{"compound": "orthorhombic InAgS2", "space_group": "No. 31", "method": "DFT-HSE06", "remark": "doubtful", "calculated electronic band gap [eV]": 0.2, "measured": "InAgS2 (chalcopyrite, I-42d): band gap 1.9 eV (298 K, low-temperature form)"}
{"compound": "rhombohedral AlScN2", "space_group": "No. 166", "system": "external pressure of 7.5 GPa", "method": "vdW-DF-cx", "calculated electronic band gap [eV]": 0.7}